First-principles data

HoNiAl2 (Cmcm) was studied in DFT-r2SCAN (remark: 4f moments left out), where its net spin moment equals 0.0 μ_B/atom.

LiCu4FeO8 (R3m) was studied in DFT-r2SCAN (remark: the magnetic order is undecided), where its net spin moment equals 0.2 μ_B/atom.